Calculated properties

Task: estimate the r²SCAN result for Na2CdO2 (space group Pbcn).
Answer: average volume per atom 15 Å^3/atom

Q: What does r2SCAN+rVV10 give for tetragonal MoCaTeO₆ (space group P-42₁m)?
A: The average volume per atom is 14 Å^3/atom.

Q: What does r²SCAN give for cubic In₃La (space group Pm-3m)?
A: The average volume per atom is 27 Å^3/atom.

Q: What does r²SCAN give for hexagonal TlMg₂ (space group P-62m)?
A: The average volume per atom is 23 Å^3/atom.